Simulation summary

| crystal | system | method | remark | ¹¹⁵In NQCC (C_Q) [MHz] |
|---|---|---|---|---|
| InGaZnO4 quenched into the amorphous state at 3 K ps⁻¹ | In atom (bonded to 5 O; 3.86 Å from the defect) at an O vacancy (charge +2; the missing O was bonded to 1 In, 1 Ga and 2 Zn; nearest metals Zn at 1.8 Å, Zn at 1.8 Å, Ga at 2.7 Å, In at 3.0 Å and Zn at 3.0 Å) | LAK on r2SCAN geometries | such values missed their lab check, which had only other elements; a learned potential made the glass; includes a lasting rearrangement of the glass | 158 |